We ran GGA-PBEsol on Cd2Pb4S3Se3 in C2/m, No. 12 and found that its energy of formation is -0.5 eV/atom.
When MoVTaS6 in P3m1, No. 156 is calculated with GGA-PBEsol (remark: doubtful: it includes the strain energy of another functional's geometry), the energy of formation is -1.1 eV/atom.
We ran PET-OMAD-S (machine-learned potential) on CdRbAsBr3Cl3 in P1, No. 1 and found that its energy of formation is -1.1 eV/atom.
We ran r²SCAN on Cs2SI4Br2 in I4/mmm and found that its energy of formation is -1.0 eV/atom.